Simulation summary

Compound; Case; Theory; Remark; Mean bond length in cation layer 1 (counted from the polarization's positive face) [Å]; Mean bond length in cation layer 2 (counted from the polarization's positive face) [Å]; Mean bond length in cation layer 3 (counted from the polarization's positive face) [Å]; Mean bond length in cation layer 4 (counted from the polarization's positive face) [Å]; Mean bond length in cation layer 5 (counted from the polarization's positive face) [Å]; Mean bond length in cation layer 6 (counted from the polarization's positive face) [Å]
substrate-free HfO2 film with a thickness of 8 cation layers, cut parallel to the (011) plane of the polar Pca21 crystal; polar along c, each face carrying 1 H2O per 37 Å² surface cell; r2SCAN+rVV10; not checked against measurements; 2.084; 2.138; 2.110; 2.118; 2.114; 2.119